optB86b-vdW run on PtSSe-on-HfS2 bilayer, AbC CbA stacked, with the PtSSe layer ordered Se-Pt-S upward, stacking sequence read from the bottom up, capital letters denote anions, lattice-matched by strain (remark: not checked against measurements) finished: electrostatic potential step (vacuum above minus below) = -549.2 mV
HSE06-D3(BJ) on r²SCAN+rVV10 geometries run on a parallel bilayer of WGe2N4 in AbBcBbA BcCaCcB stacking, sites lettered from the bottom, anions in capitals (remark: not checked against measurements) finished: electrostatic potential step (vacuum above minus below) = 121.1 mV
rev-vdW-DF2 run on bilayer of BiTeCl (Te-Bi-Cl from the bottom) in AbC AcB stacking, bottom-up stacking notation, uppercase anions (remark: not checked against measurements) finished: electrostatic potential step (vacuum above minus below) = -1946.9 mV, interlayer shear mode of rigid layers = 12.6 cm-1, interlayer breathing mode of rigid layers = 22.9 cm-1
rev-vdW-DF2 run on a bilayer of boron phosphide on MoSSe (S-Mo-Se from the bottom) in AbA Bc stacking, sites lettered from the bottom, anions in capitals, strained to a common lattice (remark: not checked against measurements) finished: electrostatic potential step (vacuum above minus below) = 890.6 mV, interlayer shear mode of rigid layers = 30.3 cm-1, interlayer breathing mode of rigid layers = 58.2 cm-1
rev-vdW-DF2 run on HfSSe (S-Hf-Se from the top) on SnS2 in the AbC AbC stacking, stacking sequence read from the bottom up, capital letters denote anions, lattice-matched by strain (remark: not checked against measurements) finished: electrostatic potential step (vacuum above minus below) = 93.1 mV, interlayer shear mode of rigid layers = 18.9 cm-1, interlayer breathing mode of rigid layers = 31.7 cm-1
HSE06-D3(BJ) on r²SCAN+rVV10 geometries run on bilayer of GaSe-type Ga2SSe (S-Ga-Ga-Se from the bottom) on PtSe2 in AbC CbbC stacking, stacking sequence read from the bottom up, capital letters denote anions, lattice-matched by strain (remark: not checked against measurements) finished: electrostatic potential step (vacuum above minus below) = 267.8 mV
HSE06-D3(BJ) on r²SCAN+rVV10 geometries run on a bilayer of GaSe-type GaInS2 (S-In-Ga-S from the bottom) on GaSe in AbbA CbbC stacking, sites lettered from the bottom, anions in capitals, strained to a common lattice (remark: not checked against measurements) finished: electrostatic potential step (vacuum above minus below) = 377.4 mV
HSE06-D3(BJ) on r²SCAN+rVV10 geometries run on bilayer of H-MoSTe (S-Mo-Te from the bottom) in AbA CbC stacking, bottom-up stacking notation, uppercase anions (remark: not checked against measurements; rough, as the gap is nearly or fully closed) finished: electrostatic potential step (vacuum above minus below) = 2936.5 mV
optB86b-vdW run on a bilayer of α-In2Se3-type Al2Se3 (fourfold side down) in AbBcA BcCaB stacking, sites lettered from the bottom, anions in capitals (remark: not checked against measurements; rough, as the gap is nearly or fully closed) finished: electrostatic potential step (vacuum above minus below) = -3324.8 mV, interlayer shear mode of rigid layers = 14.3 cm-1, interlayer breathing mode of rigid layers = 25.8 cm-1
HSE06-D3(BJ) on r²SCAN+rVV10 geometries run on antiparallel bilayer CdI2-type ZnBr2 on GaSe, AbbA AcB stacking, stacking sequence read from the bottom up, capital letters denote anions, lattice-matched by strain (remark: not checked against measurements) finished: electrostatic potential step (vacuum above minus below) = 27.7 mV
rev-vdW-DF2 run on bilayer of H-MoSeTe (Se-Mo-Te from the bottom) in AbA BaB stacking, bottom-up stacking notation, uppercase anions (remark: not checked against measurements) finished: electrostatic potential step (vacuum above minus below) = 1288.8 mV, interlayer shear mode of rigid layers = 17.7 cm-1, interlayer breathing mode of rigid layers = 29.0 cm-1